Calculated properties

Pd5HgAs (space group P4/mmm), Co substituting for Pd (12-fold site), 1 in 20 | DFT (PBEsol) | energy of substitution 1.4 eV
SnGe5S3Te3 (space group P1), Li substituting for Ge (site 3 of 5), 1 in 10 | SOGGA (remark: doubtful: it includes the strain energy of another functional's geometry) | energy of substitution -1.6 eV
orthorhombic B2GeTa5 (space group Fmmm), hafnium at the tantalum position (4-fold site), substitution level 1/20 | r2SCAN meta-GGA | energy of substitution 1.0 eV
Cu4In3AlSe8 (space group P1), Zn substituting for In (site 1 of 3), 1 in 6 | r2SCAN meta-GGA | energy of substitution 0.1 eV
Zn7S4Se3 (space group R3), I substituting for Se, 1 in 6 | DFT (PBEsol) | energy of substitution 2.1 eV
trigonal Cd2HgSe2Te (space group P3m1), sulfur at the tellurium position, substitution level 1/4 | DFT-LDA (remark: doubtful: it includes the strain energy of another functional's geometry) | energy of substitution -0.4 eV
triclinic Li2Se3Sn2 (space group P-1), palladium at the lithium position, substitution level 1/10 | DFT (PBEsol) | energy of substitution 2.1 eV
orthorhombic MgO3V (space group Cmcm), gallium at the magnesium position, substitution level 1/6 | DFT (PBEsol) | energy of substitution 3.6 eV
rhombohedral platinum diselenide (space group R-3m), tungsten at the platinum position, substitution level 1/8 | PET-OMat-S (machine-learned potential) (remark: doubtful: it includes the strain energy of another functional's geometry) | energy of substitution 1.6 eV
Cu2Sn (space group P4/nmm), Bi substituting for Sn, 1 in 8 | DFT (PBEsol) (remark: doubtful) | energy of substitution 0.5 eV
delta-AuSn (space group P6_3/mmc), zinc at the gold position, substitution level 1/16 | r2SCAN meta-GGA | energy of substitution 0.3 eV
fcc copper, substitutional germanium atom, substitution level 1/27 | DFT-LDA (remark: doubtful: it includes the strain energy of another functional's geometry) | energy of substitution -0.1 eV